Simulation summary

At the HSE06+D3 level, In2Ga2SSe3 (space group No. 6) (-3.6% equibiaxial strain in (001), other strain components zero) shows a mean distance to the nearest neighbour of 2.423 Å, a shortest distance from S to its first shell of neighbours of 2.326 Å and a longest distance from S to its first shell of neighbours of 2.523 Å.
According to PBEsol, YbMn2Sn2 (space group No. 139) (keeping the YbMn2Ge2 lattice) has a mean distance to the nearest neighbour of 2.524 Å and a mean distance from the Sn site to its 5 nearest neighbours of 2.424 Å.
According to r2SCAN, LaPtIn4Ga2 (space group No. 123) (+3% equibiaxial strain in (001), other strain components zero) has a mean distance to the nearest neighbour of 2.810 Å, a shortest distance from Ga to its first shell of neighbours of 2.426 Å and a longest distance from Ga to its first shell of neighbours of 2.426 Å.
At the HSE06 level, Mg6TiO8 (space group No. 225) (+2% axial strain along [001] at fixed cross-section) shows a mean distance to the nearest neighbour of 2.034 Å, a shortest distance from Mg to its first shell of neighbours of 2.106 Å and a longest distance from Mg to its first shell of neighbours of 2.154 Å.
At the rev-vdW-DF2 level, HgB2C8N8 (space group No. 164) (keeping the ZnB2C8N8 lattice) shows a mean distance to the nearest neighbour of 1.265 Å and a mean distance from the Hg site to its 6 nearest neighbours of 2.347 Å.
At the PBEsol level, Fe3PtNi2 (space group No. 156) (keeping the Ru3PtNi2 lattice) shows a mean distance to the nearest neighbour of 2.555 Å and a mean distance from the Fe site to its 12 nearest neighbours of 2.633 Å.
According to r2SCAN, MgCd2Sc6Al3 (space group No. 12) (keeping the MgCd2Sc6In3 lattice) has a mean distance to the nearest neighbour of 3.035 Å and a mean distance from the Al site to its first shell of neighbours of 3.225 Å.
According to r2SCAN, SrMnIn3 (space group No. 221) (+2% axial strain along [001] at fixed cross-section) has a mean distance to the nearest neighbour of 2.799 Å, a shortest distance from Sr to its first shell of neighbours of 3.642 Å and a longest distance from Sr to its first shell of neighbours of 3.679 Å.
At the r2SCAN level, Mo2Ru3 (space group No. 156) (+1.5% axial strain along [0001] at fixed cross-section) shows a mean distance to the nearest neighbour of 2.703 Å, a shortest distance from Mo to its first shell of neighbours of 2.698 Å and a longest distance from Mo to its first shell of neighbours of 2.987 Å.
At the r2SCAN level, YB12 (space group Fm-3m) (on the lattice of UB12) shows a mean distance to the nearest neighbour of 1.788 Å and a mean distance from the Y site to its 24 nearest neighbours of 2.765 Å.
According to HSE06+D3, titanium trisulfide (space group No. 11) (sheared by +1.5% between the [010] and [001] axes) has a mean distance to the nearest neighbour of 2.225 Å, a shortest distance from S to its first shell of neighbours of 2.013 Å and a longest distance from S to its first shell of neighbours of 2.632 Å.
At the r2SCAN level, PtIn2 (space group No. 140) (keeping the RhIn2 lattice) shows a mean distance to the nearest neighbour of 2.819 Å and a mean distance from the Pt site to its 10 nearest neighbours of 2.847 Å.
At the PBEsol level, RbKS5 (space group No. 8) (keeping the RbKSe5 lattice) shows a mean distance to the nearest neighbour of 2.411 Å and a mean distance from the S site to its first shell of neighbours of 2.481 Å.
According to PBEsol, H4CrO2Cl2 (space group No. 12) (UUD spin structure) has a mean distance to the nearest neighbour of 1.349 Å.
According to r2SCAN, CuSiF6 (space group P-1) (on the lattice of CuGeF6) has a mean distance to the nearest neighbour of 1.730 Å and a mean distance from the Si site to its 6 nearest neighbours of 1.705 Å.
According to PBEsol, YZnGa (space group Imm2) (-3% uniaxial strain along [001], other dimensions held) has a mean distance to the nearest neighbour of 2.642 Å, a shortest distance from Y to its first shell of neighbours of 2.975 Å and a longest distance from Y to its first shell of neighbours of 3.578 Å.